Al7BN8 (Cm), Sb on B's site, an ordered alloy by DFT-HSE06 (remark: this charge state isn't settled) → closest antimony–nitrogen distance, charge state +2 1.97 Å, magnitude of the Sb displacement from its lattice site for defect charge +2 0.09 Å, closest antimony–nitrogen distance, charge state 0 2.07 Å, magnitude of the Sb displacement from its lattice site for defect charge 0 0.13 Å, closest antimony–nitrogen distance, charge state -2 2.12 Å, magnitude of the Sb displacement from its lattice site for defect charge -2 0.24 Å
SiO2/Si(001) (model 3), regular Si-Si bond with added 2 H (charge 0; 0.6 Å into the Si from the interface; nearest its centre are Si at 1.4 Å, O at 1.5 Å and O at 1.6 Å) in a stack by PBEsol on HSE06 geometries (remark: atoms' shifts narrowly missed their lab check; one small model of the interface; atoms move off their sites; a lower structure may be missing) → initial-state contribution to the defect-induced Si 2p binding-energy shift of an atom 1.4 Å from the defect's center -0.18 eV, initial-state contribution to the defect-induced O 1s binding-energy shift of an atom 1.5 Å from the defect's center 0.11 eV, initial-state contribution to the defect-induced O 1s binding-energy shift of an atom 1.6 Å from the defect's center -0.15 eV, initial-state contribution to the defect-induced Si 2p binding-energy shift of an atom 2.5 Å from the defect's center 0.03 eV, initial-state contribution to the defect-induced O 1s binding-energy shift of an atom 2.6 Å from the defect's center -0.03 eV, initial-state contribution to the defect-induced Si 2p binding-energy shift of an atom 3.0 Å from the defect's center 0.17 eV
polar orthorhombic (Pca21) Hf0.5Zr0.5O2 with uncompensated vacancies on 1.56% of the O sites, (111) film at -2% biaxial strain, one quasi-random Hf16Zr16O63 cell, single domain, axis 1 the long one and 3 along the polarization as counted from fluorite by r2SCAN+rVV10 (remark: not checked against measurements) → C11 434 GPa, C22 409 GPa, C33 369 GPa, C23 135 GPa, C13 135 GPa, C12 183 GPa
substitutional silicon (Si_In) with additional hydrogen near the a-Al2O3/a-In3GaZn2O8 heterointerface, z = 2.3 Å into amorphous In3GaZn2O8, with z = 0 at interface 1 by HISS (remark: one site in one model; includes a wider rearrangement of the stack; not checked against measurements) → passivation reaction energy referenced to H2 molecules, with the Fermi level at mid-gap of amorphous In3GaZn2O8 (negative = exothermic) -2.31 eV
clean Cu(111) surface, Ta atom (bonded to 5 Cl, and to 2 Cu of the surface) of intact adsorbed TaCl5, coverage = 1.14/nm2 by r2SCAN ΔSCF on r2SCAN+rVV10 geometries (remark: its lab check passed, but had no case like this; its calibration, in a metal, may not carry over; less sure for a transition metal in a compound) → Ta 4f7/2 BE (vs. EF, one-point calibration to experiment) 24.69 eV
polar orthorhombic (Pca21) HfO2 with Lu on 12.5% of the cation sites and Nb on 12.5% of the cation sites, stress-free, one quasi-random Hf24Lu4Nb4O64 cell by DFT-PBEsol (remark: not checked against measurements) → unit-cell parameter a 5.235 Å, lattice constant b 5.023 Å, unit-cell dimension along the c axis 5.052 Å
gas-phase reaction SnH3(tBu) → SnH3 + tBu by a collision-limit estimate on ωB97M-V//PBE0-D3(BJ) (remark: not checked against measurements) → maximum possible log10 k∞ at 200 °C, k∞ in s⁻¹ -7.5, maximum possible log10 k∞ at 300 °C, k∞ in s⁻¹ -2.9, maximum possible log10 k∞ at 400 °C, k∞ in s⁻¹ 0.4
short-circuited W(110)/Hf0.5Zr0.5O2(001)/W(110) capacitor with a polar Pca2_1 film, 8 cation planes thick, ordered alloy, bcc W strained to fit the film, single domain, polarization counted from cubic fluorite, with Si in place of all the outermost cations at its top interface, polarized away from the top interface by r2SCAN+rVV10 (remark: not checked against measurements; an interface reacted) → out-of-plane polarisation at the film centre normalised to the bulk value 102 %
diffusion of the Rh self-interstitial along the coincidence interface of RhAl(110) with O-terminated α-quartz SiO2(0001), 10:6 lattice match, 0° rotation, strains of 0.9% and -1.1% in SiO2 by DFT-r2SCAN (remark: this method missed its lab check; an idealized interface; metastable, as the host can rebuild around the defect; not relaxed in its magnetic state) → defect segregation energy with respect to bulk RhAl (negative = bound) -6.61 eV
gaseous Sb(tBu)Cl2 by PBE0-D3(BJ) → dipole moment 3.31 D, orbital energy of the HOMO -7.13 eV, calculated E_gap (HOMO-LUMO) 5.65 eV, zero point energy 324.0 kJ mol⁻¹, S°(298 K) 425 J/(mol K), strongest infrared absorption peak, harmonic wavenumber 3023 cm⁻¹
Hf0.5Zr0.5O2:Ni (9.38 cat%) in the monoclinic P21/c phase with compensating V_O on 4.69% of sites, zero stress, one Zr15Hf14Ni3O61 special quasirandom structure (SQS) by HSE06 on r2SCAN+rVV10 geometries (remark: not checked against measurements) → highest occupied energy level vs. that of the polar Pca2_1 polymorph, aligned on the anions -0.14 eV, anion-aligned conduction band edge, with the polar Pca21 phase's conduction band edge as zero 0.15 eV
gas-phase dissociative electron attachment e⁻ + IrCp(OH2) → Ir(OH2)⁻ (as loosely held pieces) + Cp by ωB97M-V//ωB97X-D3(BJ) (remark: not checked against measurements; a ground state's spin is unsure) → thermodynamic energy threshold E_thr at 0 K 1.89 eV
S at the Σ3 (111)[1-10] symmetric tilt grain boundary in bcc Mo, 1.45 solute atoms per nm² by DFT-r2SCAN (remark: this method missed its lab check) → lowest segregation energy E_seg,min with respect to the most stable solute site in bulk Mo (negative if bound) -2.29 eV
a-InGaZnO (In:Ga:Zn = 1:3:2), Ga atom (neighbours O at 1.81, 1.84, 1.84 and 1.88 Å; nearest metal Zn at 3.08 Å), sample 7, generated by quenching, no defect introduced by LAK ΔSCF on r2SCAN geometries (remark: not checked against measurements; a learned potential made the glass) → Ga 2p core-level shift (CLS) from the mean Ga binding energy in the pristine film 0.05 eV
adatom of zirconium on the P6/mmm-phase Zr4Al3(10-11) surface terminated by both Al and Zr atoms, surface atoms repositioned to the most stable arrangement identified in the cell of the ideal termination by DFT-PBEsol (remark: the same calculation in r2SCAN missed its lab check on pure metals' adatoms; its lowest form is Zr on Al's site plus Al adatom) → migration energy barrier in the [010] direction 0.51 eV, activation energy for diffusion along [010] (formation + migration), stoichiometric crystal at 300 °C 1.49 eV, saddle-point energy for migration along [010] relative to the path's lowest metastable state 0.23 eV, activation energy for migration across [010] 1.75 eV, diffusion activation energy normal to [010], including the defect formation energy, for the stoichiometric crystal at 300 °C 2.72 eV, Em across [010] (from the lowest metastable state on the path) 1.46 eV
bare W(110), O atom (bonded to C, and to 2 W of the surface) of intact adsorbed acetic acid, coverage 0.88 per nm² by RPBE ΔSCF on r2SCAN+rVV10 geometries (remark: its lab check passed, but had no case like this; at best metastable, as a reacted form is lower) → O 1s BE (vs. EF, one-point calibration to experiment) 531.61 eV